Crystal & Symmetry & measured & Theory & Remark & Energy of formation [eV per atom] \\
\hline
Sc$_{3}$GeTe$_{2}$ & P-3m1, no. 164 & - & AM05 & - & -1.1 \\
PbMg$_{4}$S$_{3}$Se$_{2}$ & C2/m, no. 12 & - & PBEsol & - & -1.2 \\
HfMo$_{2}$TiN$_{2}$ & Pm, no. 6 & - & r²SCAN & - & -0.9 \\
Ba$_{3}$Pd$_{3}$Zn$_{3}$GaSi$_{2}$ & Cm, no. 8 & - & HSE06 & - & -0.6 \\
Pt$_{6}$AuSb & Fm-3m, no. 225 & - & WC & doubtful: it includes the strain energy of another functional's geometry & -0.1 \\
Ruddlesden-Popper Rb$_{2}$CdCl$_{4}$ & - & - & rSCAN & doubtful: it includes the strain energy of another functional's geometry & -1.9 \\
GeSn$_{2}$S$_{2}$Se$_{4}$ & P3m1, no. 156 & - & HSE06 & doubtful: it includes the strain energy of another functional's geometry & -0.3 \\
KAlTe$_{2}$ & I4/mcm, no. 140 & - & r²SCAN & - & -1.0 \\
InGeSbTe3 & P3m1 & - & PBEsol & - & -0.1 \\
Pt$_{4}$I$_{5}$Br$_{3}$ & P1, no. 1 & - & r²SCAN & - & -0.4 \\
AsSBr & P21/m & - & r²SCAN+D4 & - & -0.4 \\
Pd$_{2}$AgZn$_{6}$ & P-62m, no. 189 & - & PBEsol & - & -0.2 \\
Hf$_{2}$MoRu & P4/mmm, no. 123 & - & SevenNet-l3i5 (machine-learned potential) & - & -0.5 \\
SnSi7C2Ge6 & Imm2 & - & MACE-MPA-0 (machine-learned potential) & - & 0.3 \\
KCd2InTe4 & I-42m & - & PBEsol & - & -0.4 \\
AuSn$_{2}$ & R-3m, no. 166 & AuSn2 (ε, orthorhombic, Pbca): formation enthalpy -42.5 kJ/mol & PBEsol & - & -0.2 \\
InGa$_{3}$P$_{2}$Sb$_{2}$ & C2, no. 5 & - & PBEsol & - & -0.2 \\
TlCdRhCl6 & P312 & - & r²SCAN & - & -1.1 \\
Pt2Au & I4/mmm & - & AM05 & - & 0.1 \\
Al$_{6}$PSb$_{5}$ & Pmm2, no. 25 & - & HSE06 & doubtful: it includes the strain energy of another functional's geometry & -0.3 \\
Pt$_{3}$Ni$_{2}$ & C2/m, no. 12 & - & LDA & doubtful: it includes the strain energy of another functional's geometry & 0.0 \\
TiS2 & Pca21 & TiS2 (P-3m1): formation enthalpy -400.8 kJ/mol (298.15 K) & SCAN & doubtful: it includes the strain energy of another functional's geometry & -1.3 \\
MgAgPdZn & F-43m & - & MACE-MPA-0 (machine-learned potential) & - & -0.4 \\
H2P2ZrO6 & P-3 & - & r²SCAN & doubtful: it includes the strain energy of another functional's geometry & -2.3 \\
SrPbBr$_{3}$Cl & Pmm2, no. 25 & - & r²SCAN+rVV10 & - & -2.0 \\
KNaZn$_{2}$Sb$_{2}$ & P-3m1, no. 164 & - & r²SCAN & - & -0.5 \\
LaAlSeS & Pm & - & r²SCAN+D3(BJ) & - & -1.7 \\
Al3AsSb2 & P63mc & - & PET-OMat-S (machine-learned potential) & - & -0.2 \\
GaS & R-3m, no. 166 & GaS (P63/mmc): formation enthalpy -50 kcal/mol (298 K) & HSE06+D3(BJ) & doubtful: it includes the strain energy of another functional's geometry & -0.8 \\
Ga5N2As2Sb & R3m & - & PBEsol & - & 0.0 \\
Sr$_{2}$AgSi & Amm2, no. 38 & - & HSE06 & doubtful: it includes the strain energy of another functional's geometry & -0.3 \\
ScInN$_{2}$ & P2/m, no. 10 & - & PBEsol & - & -0.9 \\